DFT results

| compound | symmetry | case | functional | remark | result |
|---|---|---|---|---|---|
| Ga7As6Sb | I-4m2 | neutral As vacancy (site 3 of 3), 28-atom cell, from the pure elements | DFT-r2SCAN | - | formation energy 3.28 eV |
| Fe-Pd-Ni compound Fe4Pd4Ni | I4/mmm, No. 139 | - | DFT-PBEsol | without LO-TO splitting | highest zone-center phonon 245 cm-1 |
| β-Ga2O3 | C2/m | Ni substituting for Ga (6-fold site), 25% Ni | TASK | - | net spin moment of the cell 1.001 μB; largest spin moment on one atom 0.909 μB |
| Ca2Ta2O7 (calcium tantalum oxide) | C2/m, No. 12 | - | DFT-HSE06 | - | lattice constant a 6.680 Å; lattice constant b 9.749 Å; lattice constant c 5.535 Å |